interstitially incorporated Ru in amorphous Mo2C (relaxed from the largest voids, mean over sites) was studied in r2SCAN meta-GGA (remark: not checked against measurements; a learned potential made the glass), where its insertion energy relative to bulk Ru equals 0.88 eV.
Mo on Ni's site in NiSi (Pnma) (rich limits set by the pure elements or spontaneous vacancies, ignoring other compounds) was studied in optB86b-vdW on r2SCAN geometries (remark: not checked against measurements), where its dissolution energy of Mo from bulk Mo (Ni-rich) equals 1.45 eV and its dissolution energy of Mo from bulk Mo (Si-rich) equals 0.46 eV.